Q: What does DFT (PBE) give for LuRu2B6 (Immm)?
A: The volume is 9.8 Å³/atom.